Calculated properties

When the point defect V_N in beta-Si3N4 [P6_3/m, hexagonal] (charge +2, spin 1/2, on the N site with 3 Si at a mean 1.73 Å, about Cs symmetry, nucleus: N with 3 Si at 1.68 to 1.76 Å, 4.71 Å from the atom with the most spin) is calculated with DD-PBE0 on HSE06 geometries (remark: this charge is never the stable one), the isotropic hyperfine parameter A_iso of ¹⁴N is 12.0 MHz, the dipolar hyperfine coupling T of ¹⁴N (A∥ = A_iso + 2T) is 2.07 MHz, the C_Q(¹⁴N) is -1.91 MHz and the Voronoi spin population of the atom is 0.041 electrons. When the point defect Co_Ga in α-GaN (charge 0, spin 2, about Cs symmetry, nucleus: N with 3 Ga at 1.94 to 1.95 Å and 1 Co at 1.96 Å, 1.96 Å from the atom with the most spin, mean of 3 alike) is calculated with DD-PBE0 on HSE06 geometries, the isotropic hyperfine parameter A_iso of ¹⁴N is 6.93 MHz, the dipolar hyperfine coupling T of ¹⁴N (A∥ = A_iso + 2T) is 1.58 MHz, the C_Q(¹⁴N) is -0.38 MHz and the Voronoi spin population of the atom is 0.197 electrons.